First-principles data

r²SCAN+D3(BJ) gives triclinic C₈H₈OS₂ (space group P-1, #2) a calculated direct band gap of 2.254 eV. r2SCAN predicts that trigonal B₂InN₄Sc (space group P3m1, #156) has a calculated direct band gap of 1.562 eV. HSE06+D3 predicts that orthorhombic F₅N₂Sb (space group Immm, #71) has a calculated direct band gap of 6.572 eV. AM05 predicts that Ba2BiSbO6 (space group R-3) (+1% biaxial strain in the (0001) plane) has a calculated direct band gap of 2.645 eV. rSCAN predicts that trigonal Mg₂PbSe₂Te (space group P3m1, #156) has a calculated direct band gap of 1.877 eV. HSE06 gives tetragonal Co₄Ge₂LaSc₃Si₂ (space group I4mm, #107) (-2% biaxial strain parallel to (001)) (remark: doubtful: the gap is so narrow that the bands may be crossed or inverted) a calculated direct band gap of 0.291 eV. r²SCAN+D3(BJ) predicts that triclinic C₁₄H₄S₁₂ (space group P-1, #2) has a calculated direct band gap of 1.199 eV. PBE0 predicts that Ag2PbSiO4 (space group I-4) has a calculated direct band gap of 3.488 eV. HSE06 predicts that orthorhombic silver thioarsenate (Ag₃AsS₄) (space group Pmn2₁, #31) (P = 2 GPa) has a calculated direct band gap of 1.775 eV. HSE06+D3(BJ) gives In2Ga2Te3Se3 (space group Cm) (on the lattice of In2Ga2Te3S3) a calculated direct band gap of 1.084 eV. HSE03 gives monoclinic O₁₂Pd₂SeSr₂Te (space group C2, #5) a calculated direct band gap of 3.238 eV and a hole conductivity effective mass (directional harmonic mean) of 2.827 m_e. r2SCAN predicts that rhombohedral rubidium lead trichloride (RbPbCl₃) (space group R-3c, #167) has a calculated direct band gap of 2.886 eV.